Calculated properties

## Y<sub>3</sub>SnB (#221)
r2SCAN+rVV10 results
formation energy: -0.61 eV/atom

## Li<sub>3</sub>MgB<sub>4</sub> (#187)
r²SCAN results
formation energy: -0.15 eV/atom

## Tl<sub>2</sub>CuIn<sub>3</sub>S<sub>6</sub> (#160)
r²SCAN results
formation energy: -0.64 eV/atom

## YS<sub>2</sub> (yttrium disulfide) (#129)
r²SCAN results
formation energy: -1.92 eV/atom

## Tl<sub>2</sub>Be<sub>3</sub>S<sub>4</sub> (#21)
r²SCAN results
formation energy: -0.86 eV/atom

## RbNa<sub>3</sub>(SO<sub>4</sub>)<sub>2</sub> (#164)
r2SCAN+rVV10 results
formation energy: -2.00 eV/atom

## CoP<sub>2</sub> (cobalt diphosphide) (#14)
GGA-PBEsol results
formation energy: -0.68 eV/atom

## CsPd<sub>2</sub>Br<sub>9</sub> (#187), spin polarization neglected
r2SCAN+rVV10 results
formation energy: -0.51 eV/atom

## Rb<sub>2</sub>AuF (#140)
r2SCAN+rVV10 results
formation energy: -1.50 eV/atom

## ZrCuSb (#194)
r²SCAN results
formation energy: -0.43 eV/atom

## ZnBrCl (#24)
r2SCAN+rVV10 results
formation energy: -1.21 eV/atom

## ErCd2Ga (Cmcm)
r²SCAN results
formation energy: -0.39 eV/atom

## defect chalcopyrite cadmium aluminum sulfide
r2SCAN+D4 results
formation energy: -1.16 eV/atom

## Ba<sub>3</sub>Al<sub>4</sub>Si (#186)
r²SCAN results
formation energy: -0.36 eV/atom

## Sr<sub>4</sub>Pt<sub>4</sub>SiP<sub>3</sub> (#146)
r²SCAN results
formation energy: -1.21 eV/atom

## Y2BiThO4 (P4/mmm)
r2SCAN+rVV10 results
formation energy: -3.44 eV/atom

## Ti<sub>5</sub>WCuGe (#25)
GGA-PBEsol results
formation energy: -0.22 eV/atom

## TeCl<sub>6</sub> (#148)
rev-vdW-DF2 results
formation energy: -0.52 eV/atom

## Lu<sub>2</sub>CdS<sub>4</sub> thiospinel
r2SCAN+rVV10 results
formation energy: -1.92 eV/atom

## LiNbO3-type FeGaO3 (R3c)
r2SCAN+U results
formation energy: -1.91 eV/atom

## TbScW<sub>2</sub>C<sub>3</sub> (#8)
r²SCAN results
formation energy: -0.43 eV/atom

## RbIrSi (#129)
r²SCAN results
formation energy: -0.48 eV/atom

## Na<sub>11</sub>Si<sub>6</sub>As<sub>5</sub>Te<sub>22</sub> (#5)
r2SCAN+rVV10 results
formation energy: -0.47 eV/atom

## NaSrP (#194)
r2SCAN+rVV10 results
formation energy: -0.91 eV/atom